Simulation summary

When an O atom (bonded to 1 In, 2 Ga and 1 Zn; 3.44 Å from the defect) at an O vacancy holding one H (charge +1; as H on metal; the missing O was bonded to 3 In and 1 Ga; nearest metals In at 1.9 Å, In at 2.1 Å, Ga at 2.4 Å, In at 2.4 Å and Ga at 3.3 Å) in a-InGaZnO4 is calculated with DFT-r2SCAN (remark: such values missed their lab check; a learned potential made the glass; includes a lasting rearrangement of the glass), the quadrupole coupling C_Q of ¹⁷O is 2.80 MHz and the field-gradient asymmetry η is 0.80. When the reaction H2S(g) → S(surface) + H2(g) on clean Cu(111) surface after uptake of 1.5 S atoms/nm² (0.66 nm^2 surface supercell) is calculated with RPBE//r2SCAN+rVV10 (remark: r2SCAN+rVV10 missed its lab check), the mean reaction energy (from zero up to this coverage) is -0.72 eV. We ran DD-PBE0 on HSE06 geometries on C_O in m-ZrO2 (charge +1, spin 1/2, on the O site with 3 Zr at a mean 2.09 Å, about C1 symmetry, nucleus: O with 3 Zr at 2.05 to 2.13 Å, 2.72 Å from the atom with the most spin) (remark: this charge is never the stable one) and found that its isotropic ¹⁷O hyperfine coupling a is -12.2 MHz, its axial ¹⁷O hyperfine coupling b (A∥ = a + 2b) is -6.38 MHz, its quadrupole coupling eQVzz/h of ¹⁷O is 0.73 MHz and its net spin on the atom (in its Voronoi cell) is 0.042 electrons. We ran DFT-HSE06 on 6.25 cat.% Mo-doped tetragonal HfO2 (P42/nmc) with compensating vacancies on 3.12% of cation sites (relaxed lattice parameters and positions (zero stress), one Hf29Mo2O64 SQS, no configurational averaging) (remark: not checked against measurements; the tetragonal cell is distorted, and is tetragonal only on average) and found that its shortest edge of the pseudocubic cell is 5.056 Å, its middle edge of the pseudocubic cell is 5.085 Å and its longest edge of the pseudocubic cell is 5.219 Å. We ran optB88-vdW//r2SCAN+rVV10 on the reaction O-H* + SiMe2(NMe2)2 → O-SiMe2(NMe2)* + HNMe2 (SiMe2(NMe2)2 = bis(dimethylamino)dimethylsilane) on amorphous SiO2 with 4.1 OH per nm² (1.45 nm² cell) (remark: r2SCAN+rVV10 missed its lab check on barriers; one patch of a glass that a learned potential made; the slab has a lower form) and found that its activation barrier (from the adsorbed state) is 0.45 eV and its transition-state energy (relative to the separated reactants) is -0.99 eV. We ran HSE06-D3(BJ)//r2SCAN+rVV10 on the etch step *OH + *OH → *O + H2O(g) (H2O forming from OH and a neighbouring OH; once the site has reacted with 2 HBr) on bare (001) surface of monoclinic HfO2 (1.06 nm^2 surface supercell) (remark: not checked against measurements; the initial surface may have a lower form; the product is barely a minimum; the surface is metastable, as it has a lower form) and found that its reverse barrier (from the adsorbed products) is 0.01 eV. We ran rev-vdW-DF2 on the decomposition of surface-bound CNH2 to surface-bound CNH and hydrogen adatom on Mo(110) and found that its N-H distance in the transition state (breaking bond) is 1.29 Å, its magnitude of the transition state's imaginary frequency (rigid slab) is 1178 cm-1, its net Bader charge on the adsorbate in the transition state is -1.02 e and its zero-point correction to the forward barrier is -0.21 eV. We ran r2SCAN+rVV10 on one H2O molecule on free-standing monolayer 1H-MoS2 with one Mo vacancy (at the vdW adsorption minimum) and found that its largest displacement of an atom of the sheet is 0.02 Å and its net spin moment is 0.00 μB. We ran PBE0-D3(BJ)//ωB97X-D3(BJ) on electron-impact ion-pair formation from gas-phase RuBr(CO)3 giving Ru(CO)3⁺ and Br⁻ (remark: not checked against measurements) and found that its thermochemical threshold energy at 0 K is 7.27 eV. When H at an interstitial site in amorphous In-Ga-Zn oxide (In:Ga:Zn = 3:1:2 at. ratio) (168-atom model no. 2, E_F = E_CBM, chemical potential from ½H2) is calculated with DD-PBE0 (remark: a learned potential made the glass; not checked against measurements; includes a lasting rearrangement of the glass), the formation energy at the most stable site (charge -1, as a hydroxyl beside two trapped electrons) is -0.11 eV. We ran r2SCAN+rVV10//rev-vdW-DF2 on the decomposition of surface-bound CH3CH(CH2)OH to surface-bound CH3C(CH2)OH and hydrogen adatom on Ru(0001) (remark: the same calculation in rev-vdW-DF2 missed its lab check) and found that its activation barrier from the adsorbed reactant is 0.38 eV. We ran PBEsol ΔSCF on r2SCAN geometries on Vac_O in rutile GeO2 (charge 0, atom: Ge with 5 O at 1.81 to 1.86 Å, 2.1 Å from the defect) (remark: such values missed their lab check) and found that its core-level Ge 2p binding-energy shift (relative to the perfect crystal) is 0.03 eV.